Calculated properties

r2SCAN with HSE06 band edges predicts that a substitutional sulfur impurity at the fluorine site in cubic YInF₆ (Fm3̄m, No. 225) (remark: further charges may be stable) has a no. of unpaired e⁻ (charge +3) of 0.00, a no. of unpaired e⁻ (charge +2) of 1, a no. of unpaired e⁻ (charge +1) of 0.00, a no. of unpaired e⁻ (charge 0) of 1 and a no. of unpaired e⁻ (charge -1) of 0.00.